r²SCAN run on CsPdF3 (space group Pm-3m) finished: largest sphere-integrated spin magnetic moment = 1.25 μB
r²SCAN run on Sc5MoN6 (space group C2/m) finished: largest sphere-integrated spin magnetic moment = 1.17 μB
r²SCAN run on BaCu2CrS4 (space group I222, #23) finished: largest sphere-integrated spin magnetic moment = 1.96 μB
r2SCAN+U run on Cu3TiF8 (space group P1, #1) finished: largest sphere-integrated spin magnetic moment = 0.71 μB
r²SCAN run on VCoAs (space group P2_1/m, #11) finished: largest sphere-integrated spin magnetic moment = 1.74 μB
r²SCAN run on Co5RhAl6 (space group Cmmm, #65) finished: largest sphere-integrated spin magnetic moment = 0.72 μB
r²SCAN run on AuCu3-type GdSn3 finished: largest sphere-integrated spin magnetic moment = 7.13 μB
r2SCAN+rVV10 run on Na3LaPa2Te6 (space group C2/m) finished: largest sphere-integrated spin magnetic moment = 1.46 μB
r2SCAN+rVV10 run on BaMnSnS4 (space group Fdd2, #43) finished: largest sphere-integrated spin magnetic moment = 4.18 μB, avg. spin splitting (VBM − 1 eV to VBM) = 0.007 eV, mean spin splitting ⟨ΔE_s⟩ of the empty bands (lowest 1 eV) = 0.008 eV, energy of the most stable non-altermagnetic spin configuration with respect to the most stable altermagnetic one = 0.2 meV per magnetic atom
r2SCAN+rVV10 run on C4H4MnN8O2 (space group P21/c) finished: largest sphere-integrated spin magnetic moment = 3.99 μB, energy of the most stable non-altermagnetic spin configuration with respect to the most stable altermagnetic one = -16 meV per magnetic atom
r²SCAN run on AgNiSe2 (space group R-3m) finished: largest sphere-integrated spin magnetic moment = 0.81 μB
r²SCAN run on Mn2Pd3Au2 (space group C2/m, #12) finished: largest sphere-integrated spin magnetic moment = 4.20 μB